Relaxed structures from a DFT study of these cases:
- an O vacancy with added H near the interface of amorphous HfO2 on amorphous InGaZnO4
- an O vacancy near the interface of amorphous HfO2 on amorphous InGaZnO4

They can include metastable forms and reference structures, such as a clean host or a free molecule. Learned potentials proposed many of the starting structures, and made any amorphous part.

A periodic cell (Ga20Hf40In20O160Zn20), relaxed in r2SCAN:
260
Lattice="11 0 0 0 11 0 0 0 26.3517" pbc="T T T"
O 7.885 1.039 0.016
O 6.012 8.469 0.138
In 1.65 9.36 0.292
O 4.363 5.734 0.438
O 5.017 0.197 0.469
O 3.383 8.312 0.668
Ga 0.869 4.353 0.758
In 9.524 2.194 0.862
O 10.372 5.646 0.897
Zn 5.138 2.096 1.035
O 0.127 8.018 1.202
O 7.718 9.791 1.479
Zn 6.94 7.637 1.683
O 7.128 5.533 1.753
In 4.715 9.665 1.807
Zn 7.265 0.69 1.887
In 1.895 1.056 1.994
O 0.761 2.874 2.049
In 9.714 9.597 1.983
O 0.773 10.319 1.999
O 1.791 5.397 2.063
O 6.621 2.585 2.226
Ga 8.971 5.595 2.193
In 3.613 6.649 2.164
O 3.628 2.19 2.328
O 8.719 7.495 2.475
O 9.207 3.753 2.604
Ga 0.634 6.84 2.571
O 9.232 0.953 2.662
O 5.261 7.87 2.819
Zn 2.889 3.84 2.946
Zn 6.098 4.303 2.976
O 5.883 0.016 3.102
O 3.2 10.493 3.102
O 2.018 7.852 3.203
O 4.384 5.027 3.505
Zn 8.081 2.513 3.708
O 10.41 5.997 3.711
In 10.98 3.921 3.807
Ga 1.623 9.615 3.819
Zn 4.324 1.002 3.866
O 10.294 9.389 4.067
O 1.191 0.683 4.279
In 9.018 7.673 4.64
Ga 6.829 10.588 4.592
In 10.133 0.487 4.681
O 1.873 3.845 4.71
In 5.641 7.492 4.823
O 6.784 3.453 4.853
O 7.254 8.884 4.879
O 7.347 6.255 4.988
O 8.055 0.858 5.194
O 10.188 2.731 5.313
O 4.007 2.466 5.351
O 3.687 6.82 5.401
In 3.685 4.73 5.636
O 5.403 0.157 5.654
In 2.032 1.897 5.727
O 1.702 9.199 5.681
Zn 5.769 2.152 6.024
Ga 7.171 4.777 6.045
Ga 2.999 8.152 6.497
O 9.785 7.633 6.599
O 4.992 8.457 6.789
Zn 0.023 9.15 6.769
O 10.066 10.941 6.818
O 5.561 5.003 6.993
Ga 8.323 0.812 7.126
Ga 10.421 3.359 7.051
Ga 5.543 10.163 7.173
O 8.532 4.613 7.288
O 1.021 2.216 7.525
O 6.776 1.988 7.62
O 0.017 5.029 7.559
O 3.093 10.538 7.624
O 3.011 4.617 7.655
Zn 5.777 6.921 7.725
Ga 9.493 6.239 7.761
O 7.296 10.334 7.801
O 9.409 2.123 8.085
O 2.23 7.748 8.109
Zn 1.603 5.894 8.344
O 4.365 10.911 8.354
O 7.595 6.954 8.533
Zn 2.232 3.151 8.748
O 0.394 9.554 8.745
Ga 4.672 4.54 8.792
In 0.032 0.763 8.856
In 7.874 3.336 8.988
Ga 2.319 9.624 9.131
Zn 5.532 1.435 9.229
O 4.123 2.793 9.246
In 7.912 8.906 9.169
O 4.696 6.397 9.254
O 10.275 6.735 9.464
O 6.291 4.427 9.943
O 1.846 0.214 10.123
Ga 10.913 8.389 10.131
O 3.693 8.856 10.102
O 2.282 5.591 10.221
O 7.16 1.808 10.308
O 1.491 2.841 10.532
Ga 3.3 7.089 10.508
O 9.042 3.936 10.63
In 6.436 6.501 10.6
O 10.12 1.053 10.742
O 6.451 8.753 10.678
O 9.298 9.145 10.707
O 4.935 0.563 10.94
Ga 9.723 5.628 10.863
In 3.224 1.707 11.144
O 1.415 8.084 11.128
Ga 4.928 9.758 11.139
In 8.254 0.396 11.378
Ga 1.807 4.354 11.567
O 8.278 6.463 11.633
Zn 6.743 3.14 11.728
Zn 0.695 0.288 11.774
O 0.064 5.019 11.935
O 4.657 6.678 11.903
O 3.587 3.756 11.998
In 9.855 2.974 12.35
In 8.803 8.4 12.734
O 0.018 9.722 12.724
Ga 4.503 5.076 12.799
O 7.937 1.985 12.911
O 4.522 9.461 12.885
O 2.541 0.818 13.024
Ga 1.071 8.187 13.003
O 6.24 4.411 13.094
O 7.989 10.36 13.145
O 10.86 1.47 13.323
O 2.064 6.56 13.441
O 10.472 7.242 13.385
O 1.395 3.772 13.508
Zn 7.844 5.645 13.624
Zn 5.654 8.155 13.573
O 9.463 4.42 13.943
O 7.338 7.494 13.855
Hf 0.315 5.488 14.097
Zn 3.316 10.262 14.105
Zn 10.34 10.695 14.149
Hf 1.595 2.017 14.396
O 4.291 5.396 14.639
Hf 7.514 0.868 14.69
O 1.936 8.767 14.682
O 5.769 2.169 15.102
Hf 3.035 6.996 15.24
O 4.76 8.069 15.341
Hf 5.692 4.149 15.381
O 9.05 10.829 15.541
O 0.782 0.222 15.55
O 7.381 5.096 15.589
O 8.588 2.289 15.741
O 3.046 2.534 15.778
O 1.729 5.481 15.846
O 6.152 10.748 15.773
O 0.305 2.74 15.869
O 10.274 5.912 15.859
O 3.422 10.655 16.003
Hf 9.184 4.224 16.152
Hf 4.599 1.173 16.525
Hf 10.17 1.16 16.647
Hf 1.353 9.621 16.706
Hf 5.85 8.967 16.785
O 7.534 7.992 16.928
O 2.418 7.75 17.1
O 10.825 8.181 17.107
O 5.428 4.26 17.327
Hf 1.824 3.304 17.382
Hf 0.614 6.314 17.409
O 10.888 4.234 17.63
O 8.314 4.592 17.938
O 5.101 7.357 17.949
O 10.504 10.529 17.862
O 5.897 1.438 18.052
Hf 9.067 8.72 18.122
O 3.498 2.244 18.242
Hf 6.757 6.06 18.176
O 9.355 1.929 18.334
O 2.302 10.185 18.318
O 1.057 1.843 18.465
O 2.116 5.08 18.538
O 5.11 9.889 18.515
O 7.969 10.343 18.595
Hf 3.563 8.442 19.015
Hf 5.225 3.179 19.148
O 8.133 7.15 19.198
Hf 9.822 3.757 19.297
O 10.605 6.062 19.291
Hf 2.557 0.797 19.638
Hf 6.314 0.214 19.749
Hf 9.659 0.375 19.658
O 5.85 5.253 19.72
O 1.686 7.724 19.68
O 9.991 8.845 19.979
O 6.847 2.478 20.175
O 4.557 1.237 20.355
Hf 1.398 5.712 20.35
O 8.634 4.759 20.537
O 0.52 0.132 20.583
O 2.993 9.892 20.605
O 0.442 3.973 20.689
O 4.273 7.563 20.671
O 9.687 2.175 20.789
O 4.159 3.798 20.782
O 8.101 0.143 20.941
Hf 9.276 6.677 20.897
Hf 0.811 9.081 21.021
O 2.26 1.961 21.332
O 5.983 9.884 21.446
Hf 4.674 5.684 21.595
Hf 7.543 3.514 21.743
O 0.178 6.978 21.738
Hf 0.384 2.21 21.878
O 7.915 7.789 21.862
O 2.551 5.89 21.978
Hf 4.107 2.298 22.305
O 6.511 5.167 22.302
Hf 4.18 9.207 22.255
Hf 7.893 9.742 22.39
O 2.078 8.658 22.598
O 10.085 9.522 22.554
O 4.027 0.212 22.826
O 6.134 2.396 22.865
O 8.965 5.606 22.86
O 5.077 7.353 23.099
O 4.141 4.262 23.212
O 8.664 2.886 23.313
Hf 1.541 6.928 23.437
O 0.621 0.798 23.457
O 0.377 3.376 23.523
Hf 7.255 6.687 23.558
O 8.496 0.057 23.997
O 7.206 8.72 24.105
O 3.219 2.098 24.288
Hf 10.395 10.393 24.35
Hf 9.672 4.421 24.366
O 3.957 9.259 24.492
O 6.097 0.293 24.601
Hf 7.23 2.02 24.605
O 0.11 6.006 24.602
O 2.969 6.328 24.698
Hf 4.088 0.232 24.876
O 5.909 5.843 24.919
O 0.636 8.619 24.91
Hf 1.184 2.055 25.018
Hf 3.98 4.367 25.173
O 8.516 6.346 25.251
Hf 4.594 7.434 25.306
O 5.544 3.078 25.716
O 8.223 3.614 25.67
Hf 7.32 9.985 25.745
O 9.302 9.206 25.817
O 10.756 0.802 25.916
O 10.755 3.366 25.947
Hf 10.175 7.281 25.858
O 2.261 3.69 26.047
O 2.33 0.393 26.147
Zn 6.822 4.83 26.324
